Task: estimate the PBEsol result for Zn8Se3Te5 (P3m1).
Answer: lattice constant a 4.171 Å and lattice constant c 27.40 Å

Task: estimate the r²SCAN result for Zn substituting for Sn in Cu5Sn (F-43m) (1 in 4).
Answer: lattice constant a 6.819 Å, mean distance from the doped site to its 16 nearest neighbours 2.795 Å and change in volume per atom -1.378 %

Task: estimate the r²SCAN result for a mercury-on-gallium substitution (Hg_Ga) in HfTi2Ga2 (P4/mbm) (Hg doping level: 25%).
Answer: lattice constant a 7.399 Å, lattice constant c 3.243 Å, mean distance from the doped site to its 11 nearest neighbours 2.926 Å and change in volume per atom 3.911 %

Q: What does r²SCAN give for a strontium-on-lanthanum substitution (Sr_La) in LaSc3O6 (R3) (1 of 4 replaced)?
A: The lattice constant a is 5.535 Å, the lattice constant c is 14.38 Å, the mean distance from the doped site to its 3 nearest neighbours is 2.402 Å and the change in volume per atom is 0.107 %.